DFT results

1. HfO2 (Pca21), vacancy of O, in its lowest form at each charge: DD-r2SCAN (remark: not checked against measurements) lowest eigenvalue of the elastic dipole tensor in charge state 0 (positive for lattice expansion) -4.9 eV, second-largest principal component of the elastic dipole tensor for charge state 0 (positive if the defect expands the lattice) -2.8 eV, largest principal value of the elastic dipole tensor in charge state 0 (positive for lattice expansion) -0.8 eV
2. 4H-SiC (P63mc), C on Si's site next to F on C's site, in its lowest form at each charge: hybrid DFT (HSE06) (remark: not checked against measurements) lowest eigenvalue of the elastic dipole tensor in charge state 0 (positive for lattice expansion) -23.6 eV, second-largest principal component of the elastic dipole tensor for charge state 0 (positive if the defect expands the lattice) 2.7 eV, largest principal value of the elastic dipole tensor in charge state 0 (positive for lattice expansion) 9.4 eV